Crystal  Symmetry  Theory  K0 [GPa]
RbMo₃Te₃  P6₃/m  r2SCAN+rVV10  34
Sc6Al2O  Fm-3m  r2SCAN  84
MnSb2O6  P-31m  r2SCAN+U  130
VCo₂Ni  P4/mmm  r2SCAN  206
Sr₃Al₃Ge₂SbO₁₄  P321  r2SCAN  109
CdAlAsTe  R3m  r2SCAN+rVV10  56
Th₄Si₃S  I4/mmm  r2SCAN  97
Pb₂Se₅  P1  r2SCAN+rVV10  30
Hf₄Co₂In₅  Pbam  r2SCAN  107
NaTl-type LiZn  Fd3̄m  r2SCAN  48
CoAl₂F₉  P3̄m1  r2SCAN  126
Ba₄LuAu₇F₃₂  P1  r2SCAN  23